W2VSi6 (C2/m); LDA; DOS within ~0.2 eV of EF: 0.318 states/eV per atom